First-principles data

wurtzite-type CoO(0001) surface with a bridging OH coverage of 5.7 nm⁻² (model of the native oxide of Co), reaction C2H5O* + H2O → EtOH + OH* at a full inhibitor layer of ethanol (bound by EtOH + OH* → C2H5O* + H2O; 5.7 per nm²), surface cell area 1.40 nm², p = 10 Pa by transition-state theory on HSE06-D3(BJ)//r²SCAN+rVV10 (remark: r2SCAN+rVV10 missed its lab check on layers' densities and losses; the reference surface relaxed to a lower form) → log10(k_rev/s⁻¹) at 250 °C 11.8, log10 of the probability of reaction per gas-surface collision at 250 °C -3.1
(101) surface of α-cristobalite SiO2 with 4.9 Si–H bonds per nm², bis(ethylbenzene)molybdenum adsorbed, A = 1.63 nm² per cell by transition-state theory on r²SCAN+rVV10 (remark: not checked against measurements) → log10 of the molecular desorption rate constant in s⁻¹ at 150 °C 12.3
(OH + H)/Si(100)-(2×1) (1 OH and 1 H per dimer, all OH on the same side of the row), reaction O-H* + MoCl5 → O-MoCl4* + HCl at a full inhibitor layer of (dimethylamino)trimethylsilane (bound by SiMe3(NMe2) + H* → SiC3H9* + C2H7N; 3.4 per nm²), less one molecule per cell,, surface cell area 1.18 nm², p = 10 Pa by transition-state theory on optB88-vdW//r²SCAN+rVV10 (remark: not checked against measurements; an electron may have moved between the precursor and the surface; its electronic state is in doubt; with estimated vibrations) → k_B T² d ln k/dT for the reaction from the adsorbed state at 400 °C 1.32 eV, log10(k/s⁻¹) from the adsorbed state at 400 °C 1.2
a-MoO3 with 4.1 OH/nm² (Mo native oxide model), reaction [C4H9O3P]H* + Ru(EtCp)2 → [C4H9O3P]Ru(EtCp)* + EtCpH (Ru(EtCp)2 = bis(ethylcyclopentadienyl)ruthenium) at a full inhibitor layer of butylphosphonic acid (bound by BuPO3H2 + OH* → PC4H10O3* + H2O; 3.4 per nm²), A = 1.46 nm² per cell by HSE06-D3(BJ)//r²SCAN+rVV10 (remark: not checked against measurements; a structure isn't fully relaxed; its electronic state is in doubt; may be too low, as electrons probably enter the slab's coarsely sampled conduction band; one patch of a glass that a learned potential made) → energy of the adsorbed products relative to the separated reactants 0.77 eV
amorphous HfO2 with 6.7 OH per nm², (cyclopentadienyl)tris(dimethylamido)hafnium adsorbed on a full inhibitor layer of 1-hexyne (bound by BuCCH + OH* → C6H9* + H2O; 5.0 per nm²), less one molecule per cell,, 1.19 nm² cell, gas at 10 Pa by transition-state theory on optB88-vdW//r²SCAN+rVV10 (remark: not checked against measurements; one patch of a glass that a learned potential made; with estimated vibrations) → log₁₀ of the equilibrium fractional surface coverage of the undissociated molecule at 250 °C, reactions excluded -5.1
Ru (0001), bare, tricarbonyl(trimethylenemethane)ruthenium adsorbed on a full inhibitor layer of diethyl sulfide (bound by Et2S → C2H5S* + C2H5*; 2.5 per nm²), less one molecule per cell,, A = 1.57 nm² per cell by optB88-vdW//r²SCAN+rVV10 (remark: not checked against measurements; the inhibitors move aside, over an unknown barrier) → E_ads of the molecule (negative = bound) -3.30 eV
amorphous Al2O3 film surface with an areal OH density of 7.2/nm², tris(acetylacetonato)ruthenium adsorbed, A = 2.22 nm² per cell by r²SCAN+rVV10 (remark: not checked against measurements; a lower, reacted state exists; one patch of a glass that a learned potential made; the slab has a lower form) → E_ads of the molecule (negative = bound) -1.58 eV
clean (100)-oriented TiN surface, reaction Mo(cht)(CO)3 → C10H7MoO3* + H* (by C-H scission, on the surface's metal atoms; Mo(cht)(CO)3 = tricarbonyl(cycloheptatriene)molybdenum) at a full inhibitor layer of bis(dimethylamino)dimethylsilane (bound by SiMe2(NMe2)2 → SiC4H12N* + C2H6N*; 1.1 per nm²), less one molecule per cell,, A = 1.78 nm² per cell by r²SCAN+rVV10 → Bader partial charge on the reacting C atom in the transition-state structure -0.33 e, Bader partial charge on the reacting H atom in the transition-state structure -0.32 e
bare W(110), reaction C8H20NSi* + H2O → SiMe2(nBu)(NMe2) + OH* at a full inhibitor layer of butyl(dimethylamino)dimethylsilane (bound by SiMe2(nBu)(NMe2) → SiC8H20N* + ½ H2; 2.0 per nm²), 1.48 nm² cell by RPBE//r²SCAN+rVV10 (remark: r2SCAN+rVV10 missed its lab check on layers' densities and losses) → energy of the adsorbed products relative to the separated reactants -0.55 eV, overall energy change of reaction from isolated reactants to isolated products -2.03 eV, product desorption energy -1.49 eV
Cu (110), bare, reaction Ru(EtCp)2 → Ru(EtCp)* + EtCp* (Ru(EtCp)2 = bis(ethylcyclopentadienyl)ruthenium), A = 1.08 nm² per cell by rev-vdW-DF2//r²SCAN+rVV10 (remark: not checked against measurements) → energy of the adsorbed products relative to the separated reactants -1.52 eV
β-Si3N4(0001) with 6.0 OH and 6.0 NH per nm², carrying the product of O-H* + Mo(MeCp)(CO)2(NO) → O-Mo(CO)2(NO)* + MeCpH, reaction Mo(CO)2(NO)* + H2 → Mo(CO)(NO)(H2)* + CO, A = 1.50 nm² per cell by r²SCAN+rVV10 (remark: the precursor's own reaction is doubtful; the saddle may be that of another motion; the slab has a lower form) → Bader partial charge on the reacting Mo atom in the transition-state structure 1.60 e, Bader partial charge on the reacting C atom in the transition-state structure 1.20 e
Mo (110), bare, reaction InCp → C5H4In* + H* (by C-H scission; InCp = (cyclopentadienyl)indium) at a full inhibitor layer of butanethiol (bound by BuSH → C4H9S* + ½ H2; 5.9 per nm²), less one molecule per cell,, A = 1.54 nm² per cell by r²SCAN+rVV10 (remark: not checked against measurements) → energy of the adsorbed products relative to the separated reactants -1.15 eV
amorphous WO3 slab with 4.1 OH per nm², standing in for the native oxide on W, on which O-H* + MoOF4 → O-MoOF3* + HF has taken place, reaction MoOF3* + H2 → MoHOF2* + HF, A = 1.46 nm² per cell by rev-vdW-DF2//r²SCAN+rVV10 (remark: not checked against measurements; one patch of a glass that a learned potential made; the precursor's own reaction is doubtful) → reaction barrier from the adsorbed state 1.44 eV, TS energy relative to separated reactants 1.27 eV, energy of the adsorbed products relative to the separated reactants 1.10 eV, overall energy change of reaction from isolated reactants to isolated products 1.55 eV, energy of the separated products relative to the separated reactants, with surface annealing 1.26 eV, product desorption energy 0.45 eV